We ran DD-PBE0 on a substitutional H on an O site in amorphous indium lanthanum oxide (In/La = 5/1) (remark: a learned potential made the glass; not checked against measurements) and found that its std. dev. of ΔEr per H over sites, vacancy filled from H2 gas, charge 0 when empty and +1 when filled, Fermi level at the conduction band minimum is 0.33 eV and its std. dev. of ΔEr per H over sites, vacancy filled from H2 gas, charge +2 when empty and +1 when filled, Fermi level at the conduction band minimum is 0.14 eV.
When a substitutional H on an O site in amorphous indium niobium oxide (In/Nb = 5/1) is calculated with DD-PBE0 (remark: a learned potential made the glass; not checked against measurements), the std. dev. of ΔEr per H over sites, vacancy filled from H2 gas, charge 0 when empty and +1 when filled, Fermi level at the conduction band minimum is 0.38 eV and the std. dev. of ΔEr per H over sites, vacancy filled from H2 gas, charge +2 when empty and +1 when filled, Fermi level at the conduction band minimum is 0.22 eV.
We ran HSE06 (relaxed in HSE06) on H_O (one H on an O site) in amorphous In-Ga-Zn oxide with In:Ga:Zn = 4:1:1 (remark: a learned potential made the glass; not checked against measurements) and found that its std. dev. of ΔEr per H over sites, vacancy filled from H2 gas, charge 0 when empty and +1 when filled, Fermi level at the conduction band minimum is 0.19 eV.